Simulation summary

r2SCAN predicts that V12RuGa3 (Pmmm) has a worst-axis ρ_0λ of 15.8 ×10⁻¹⁶ Ω m².
r2SCAN predicts that Sc2RuSi2 (C2/m, no. 12) has a worst-axis ρ_0λ of 45.8 ×10⁻¹⁶ Ω m².
r2SCAN gives Ti2MoC3 (Pnma, no. 62) a worst-axis ρ_0λ of 42.5 ×10⁻¹⁶ Ω m².
r2SCAN predicts that ZrCrPt6 (P4/mmm, no. 123) has a worst-axis ρ_0λ of 33.1 ×10⁻¹⁶ Ω m².
r2SCAN predicts that Rh5Pt6Zn (Immm, no. 71) has a worst-axis ρ_0λ of 11.3 ×10⁻¹⁶ Ω m² and a degree of spin polarization of the current of 14 %.
r2SCAN gives LiScPu2S4 (P2/m, no. 10) a worst-axis ρ_0λ of 494 ×10⁻¹⁶ Ω m².
r2SCAN predicts that MoCrAl2B2 (Amm2, no. 38) has a worst-axis ρ_0λ of 96.4 ×10⁻¹⁶ Ω m².
r2SCAN predicts that LaRhC2 (Cc) has a worst-axis ρ_0λ of 662 ×10⁻¹⁶ Ω m².
r2SCAN predicts that AuInAs2 (P2/m, no. 10) has a worst-axis ρ_0λ of 27.9 ×10⁻¹⁶ Ω m².
r2SCAN gives PdAg (I41/amd, no. 141) a worst-axis ρ_0λ of 17.6 ×10⁻¹⁶ Ω m².
r2SCAN predicts that Sr3Cu2Ga4 (C2/m) has a worst-axis ρ_0λ of 46.7 ×10⁻¹⁶ Ω m².
r2SCAN gives Hf3TiSi4 (Pm, no. 6) a worst-axis ρ_0λ of 36.4 ×10⁻¹⁶ Ω m².
r2SCAN predicts that SrScRuO6 (P312, no. 149) has a worst-axis ρ_0λ of 306 ×10⁻¹⁶ Ω m² and a degree of spin polarization of the current of 100 %.
r2SCAN predicts that Sc2Zn5In (Cmcm, no. 63) has a worst-axis ρ_0λ of 26.8 ×10⁻¹⁶ Ω m².
r2SCAN+rVV10 predicts that Ag2BiAsTe4 (P2/m, no. 10) has a worst-axis ρ_0λ of 64.4 ×10⁻¹⁶ Ω m².
r2SCAN predicts that Ca5Mg (P4/mmm, no. 123) has a worst-axis ρ_0λ of 16.8 ×10⁻¹⁶ Ω m².